First-principles data

r²SCAN+rVV10 gives the reaction H(surface) + HCl(g) → Cl(surface) + H2(g) on diamond(111), with one H on each top C atom, after replacing 1.1 H per nm² by Cl (surface unit cell of 0.88 nm²) (remark: this method missed its lab check on metals) an average ΔE of reaction over the coverage range from zero to the present coverage of 0.60 eV. DD-PBE0 on HSE06 geometries gives a mercury dopant on a silicon site in 4H-SiC (4H polytype, charge +1, spin 3/2, on the hexagonal site of Si, about C3v symmetry, nucleus: Si with 4 C at 1.88 to 1.89 Å, 3.36 Å from the atom with the most spin, mean of 3 alike) (remark: the isotropic part lacks core polarization) a ²⁹Si a<sub>iso</sub> of 1.25 MHz and an A<sub>dip</sub>(²⁹Si) (A∥ = A<sub>iso</sub> + 2A_dip) of -0.11 MHz. RPBE//rev-vdW-DF2 predicts that AlI<sub>3</sub>* → AlI<sub>2</sub>* + I* on Al/Ni-terminated NiAl(110) with 8.5 preadsorbed CO per nm² (0.94 nm² surface supercell) (remark: the reactant is unbound in this method, so this means little) has an E<sub>a</sub> from the adsorbed reactant of 1.59 eV. DFT-PBEsol gives the band of the bend of OH bonded to Si (mixed with the Si-O stretch of OH bonded to Si; the lower in wavenumber of 2 such; one mode per cell) at the reacting site before the step O-H* + O-SiH3* → (O)2SiH2* + H2 (earlier: SiH3(NiPr2) binds at O-H and loses NiPr2 as HNiPr2) on amorphous SiO<sub>2</sub> with a surface OH density of 4.1 nm⁻² (1.5 nm² supercell) (remark: not checked against measurements; one small patch, and a learned potential made the glass; rough, from few k-points) an IR intensity per cell summed over both in-plane directions of 61 km/mol. harmonic transition-state theory on rev-vdW-DF2 gives SiI<sub>3</sub>(ads) → SiI<sub>2</sub>(ads) + I(ads) on Ti<sub>5</sub>Si<sub>3</sub>(0001) with mixed Si/Ti termination (remark: this method missed its lab check on barriers; the program warned about an electronic state; the barrier may be far too high, as the path may not begin at the reactant's lowest pose; no saddle, as the path falls straight to the products; further bonds break past the saddle) a log₁₀ of the forward rate constant k<sub>f</sub> (s⁻¹) at 200 °C of 9.8, a log₁₀ of the forward rate constant k<sub>f</sub> (s⁻¹) at 300 °C of 10.4, a log₁₀ of the forward rate constant k<sub>f</sub> (s⁻¹) at 400 °C of 10.8 and a log₁₀(k_−1/s⁻¹), reverse step, per site with θ = 1 for each reacting adsorbate, T = 300 °C of -2.3. r²SCAN with half a core hole predicts that an O atom (of a hydroxyl; neighbours Ga at 2.03 Å (which has 5 O), Ga at 2.10 Å (5 O), In at 2.31 Å (6 O); H at 0.971 Å; 0.97 Å from the defect) at interstitial H (charge +1; as a hydroxyl; nearest metals Ga at 2.5 Å, In at 2.6 Å, Ga at 2.6 Å, Ga at 2.7 Å and In at 2.8 Å) in amorphous oxide of In and Ga in the atomic ratio 1:1 (remark: such values missed their lab check; a learned potential made the glass; includes a lasting rearrangement of the glass) has an O K-edge XAS onset shift vs. the same atom in the defect-free structure of 1.20 eV and an O K-edge XANES centroid shift (same atom, with defect minus without) of 1.15 eV. DD-r²SCAN gives a complex of antisite gallium on the arsenic sublattice and a nitrogen dopant on an arsenic site in As1 Ga1 (ground-state structure at each charge state q) a lowest principal value of the defect elastic dipole, q = -2, Fermi energy at the valence-band maximum (expansion positive) of -12.0 eV, an elastic dipole tensor, middle principal component, q = -2, E<sub>F</sub> at VBM, positive if the defect expands the lattice of -10.6 eV and a largest eigenvalue of the defect force-dipole tensor at charge -2, with the Fermi level at the valence band edge (positive when the defect expands the lattice) of -10.0 eV. DFT-r2SCAN gives interstitial zinc in Si1 Ti1 [Pnma] a Zn Bader charge of -0.69 e, an atomic magnetic moment of zinc of 0 Bohr magnetons, a relaxation volume of 17.2 Å^3, a nearest Zn–Ti separation of 2.33 Å and a nearest Zn–Si separation of 2.34 Å. RPBE gives substitutional Al_Si at the coincidence-site interface of C54-structure TiSi<sub>2</sub>(001) with wurtzite-structure AlN(000-1) terminated by N (one solute per 0.79 nm² of interface, 4:9 surface-cell match, rotation angle 0.1°, AlN under 2.5% and 1.9% in-plane strain, a shortest, c longest) (remark: not checked against measurements; an idealized interface, with no sites tried inside the AlN) a min E<sub>seg</sub> vs. substitutional solute in bulk TiSi<sub>2</sub> (E<sub>seg</sub> < 0: segregation favored) of -0.81 eV. r²SCAN+rVV10//rev-vdW-DF2 gives O<sub>3</sub>* → O<sub>2</sub>* + O* on Rh(211) with 7.5 × 10¹⁴ O atoms/cm² present beforehand (1.07 nm² surface supercell) (remark: not checked against measurements; a stray imaginary mode, so a lower structure may lie near; an adsorbed state may be short-lived; it may split as it lands; the slab's lower magnetic state isn't used) a ΔE<sub>rxn</sub> (species adsorbed separately) of -1.90 eV. HSE06 on r²SCAN geometries predicts that Ge-doped ZnO (P63mc, 2.78% of Zn sites substituted, 1.2×10²¹ cm⁻³) (regular array of uncharged dopant atoms, r2SCAN-optimized cell of the undoped host, site point group 3m, spin-orbit effects omitted) (remark: not checked against measurements; another form is close in energy, and other methods may prefer it) has a VBM shift upon doping, with host-core alignment of -0.038 eV, an unfolded weight at the valence band edge E<sub>v</sub> of 88 %, a fraction of the valence band edge state on germanium of 0.0 %, a doping-induced conduction band edge shift (aligned at the host cores) of -0.401 eV, an unfolded spectral weight of the conduction band minimum of 95 % and a percentage contribution of germanium to the conduction band minimum (CBM) of 4.1 %. PBEsol ΔSCF on r²SCAN+rVV10 geometries predicts that a Cl atom (bonded to Ta, and to Ga of the surface; one of 4 alike) of intact adsorbed TaCl5 on bare GaN (10-10) substrate (adsorbate coverage of 1.01 per nm²) (remark: its lab check passed, but had no case like this; partly dissociated, with a bond stretched by over 18%) has a Cl 2p3/2 binding energy (referenced to the vacuum level of the adsorbate-free surface, calibrated to one measured line) of 204.11 eV. r²SCAN+rVV10 predicts that polar orthorhombic (Pca21) Hf0.5Zr0.5O2 with Y on 3.12% of the cation sites and P on 3.12% of the cation sites (stress-free, one quasi-random Hf15Zr15YPO64 cell, uniform polarization reversal through the tetragonal structure) (remark: not checked against measurements) has a total energy change on polarization reversal with the dopant configuration frozen of -4.6 meV per formula unit and a P<sub>s</sub> along c (ΔP/2) of 42.1 μC/cm². PBEsol + non-self-consistent spin-orbit coupling on rescaled r²SCAN geometries gives a freestanding 0.41-nm-thick (112)-oriented thin film of Pt2 Si1 [I4/mmm] (2-atomic-layer film with current flowing along [11-1] at 300 K) (remark: not checked against measurements) a ballistic Landauer conductance per width of 3.77 G₀/nm, a specific ballistic conductance G<sub>b</sub>/A of 0.721 ×10¹⁵ S/m², a conductance per unit cross section relative to bulk in the ballistic limit of 0.952 and a conductivity relative to bulk at the same constant relaxation time of 0.597. rev-vdW-DF2 gives CH3C(CH3)O adsorbed on Pt(111) (remark: this method missed its lab check) a binding energy to the surface (negative if bound) of -0.67 eV and a formation energy relative to CH<sub>4</sub>(g), H<sub>2</sub>O(g) and H<sub>2</sub>(g) of 2.19 eV. HSE06 on r²SCAN geometries predicts that a Ga atom (bonded to 5 O at 1.89 to 1.98 Å) in amorphous Ga-Zn oxide (Ga:Zn = 2:1) (defect-free, quenched sample 3) (remark: such values missed their lab check; a learned potential made the glass; the sign means little, as η is near 1) has a gallium-71 quadrupolar coupling C_Q of -7.4 MHz. DFT-HSE06 gives an O atom (bonded to 3 Ga at 1.87 to 2.00 Å and 1 Zn at 2.29 Å; 2.5 Å from the defect's centre; 4.9 Å into the amorphous In3GaZn2O8 from the interface) at an O vacancy with added F (charge +1; 2.8 Å into the amorphous In3GaZn2O8 from the interface) in a stack of amorphous HfO2 on amorphous In3GaZn2O8 (remark: one small model of the interface) a net charge on O from ground-state IAO population analysis of -0.80 e. DFT-r2SCAN predicts that a complex of a fluorine dopant on an oxygen site and a scandium dopant on a zirconium site in baddeleyite (ZrO<sub>2</sub>) (O site (3 × Zr, 2.05–2.16 Å), q = 0) has a partial charge q from Bader analysis of one O atom 2.2 Å away from the defect center, the lower in signed value of 2 types there of -1.35 e, a mean Bader charge on the 2 O atoms in the higher-valued of 2 groups at 2.2 Å from the defect centre of -1.29 e, a Bader partial charge q on one oxygen atom lying 2.6 Å from the defect center of -1.36 e, a Bader partial charge q on one oxygen atom lying 2.8 Å from the defect center of -1.35 e, a Bader partial charge q on one zirconium atom lying 2.8 Å from the defect center of 2.67 e and a Bader partial charge q on one zirconium atom lying 3.1 Å from the defect center of 2.66 e. DFT-r2SCAN predicts that an O atom (bonded to 1 In, 1 Ga and 2 Zn; 3.68 Å from the defect) at an O vacancy (charge 0; the missing O was bonded to 1 Ga and 2 Zn; nearest metals Ga at 1.5 Å, Zn at 1.7 Å, Zn at 2.2 Å, Zn at 3.1 Å and Zn at 3.2 Å) in amorphous multicomponent oxide with In, Ga and Zn cations in a mole ratio of 1:1:4 (remark: such values missed their lab check; a learned potential made the glass) has a ¹⁷O QCC (C_Q) of 2.83 MHz and a η (EFG) of 0.31. DFT-r2SCAN predicts that Co [P6<sub>3</sub>/mmc] (uniaxial tension along [0001] superimposed on a constant hydrostatic pressure of 4 GPa, other stress components relaxed, stress and strain relative to the hydrostatic state) (remark: past the first instability in PBEsol) has a true stress at 27.5% elongation of 41.5 GPa, a true stress at 30% elongation of 42.2 GPa, a true stress at 32.5% elongation of 42.4 GPa, a true stress at 35% elongation of 42.1 GPa, a true stress at 37.5% elongation of 41.6 GPa and a true stress at 40% elongation of 40.6 GPa. harmonic transition-state theory on optB88-vdW//rev-vdW-DF2 predicts that the reaction SiHCl<sub>3</sub>* → SiCl<sub>3</sub>* + H* on Ru/Si-terminated CsCl-type RuSi(110) precovered with 12.3 O per nm² (0.97 nm² surface supercell) (remark: the same calculation in rev-vdW-DF2 missed its lab check on clean surfaces' barriers; the layer has a lower arrangement that the search missed; the barrier may be too high, as the path starts above the reactants' lowest state; the surface itself rearranges; counts from the reactant's rearranged layer; the top may be too high, as its layer is in a higher form than the reactant's; the search may have missed a lower arrangement of the layer; may include a further rebuilding of the surface; may be too fast, as any rise to the separated fragments isn't counted) has a log10 of the reactive sticking probability at 300 °C, assuming no blocking by the layer of -15.3. r²SCAN on HSE06 geometries gives a complex of a gallium dopant on a hafnium site and a tungsten dopant on a hafnium site in ordered Hf<sub>0.5</sub>Zr<sub>0.5</sub>O<sub>2</sub> [Pc] (polar orthorhombic phase, Hf and Zr in alternate (001) planes, charge -1, spin 1, about C1 symmetry, nucleus: W with 7 O at 1.99 to 2.30 Å, part of the defect and with the most spin) (remark: transition-metal guests' couplings missed their lab check; the orbital term is left out, and may be large; the isotropic part lacks core polarization; in a test radical the isotropic part was over 25% off the all-electron value) an axial hyperfine parameter b for ¹⁸³W (with A∥ = a + 2b) of 8.31 MHz. HSE06 on r²SCAN geometries gives a Ga atom (bonded to 5 O; 3.20 Å from the defect) at an O vacancy holding one H (charge +1; as H on metal; the missing O was bonded to 1 In, 1 Ga and 2 Zn; nearest metals Ga at 1.9 Å, Zn at 2.3 Å, In at 2.5 Å, Zn at 2.6 Å and Ga at 3.2 Å) in amorphous multicomponent oxide with In, Ga and Zn cations in a mole ratio of 3:2:1 (remark: such values missed their lab check; a learned potential made the glass; includes a lasting rearrangement of the glass) a gallium-71 quadrupolar coupling C_Q of 17.7 MHz. HSE06-D3(BJ)//r²SCAN+rVV10 gives the reaction Hf(CO)* + 4 F* → Hf vacancy + HfF4(CO)(g) at a top Hf atom (originally bonded to 6 F) on non-crystalline HfOF<sub>2</sub> (surface unit cell of 1.39 nm²) (remark: not checked against measurements; a state may be metastable; one site of one small amorphous model) an E<sub>des</sub> of the etch product of 2.57 eV.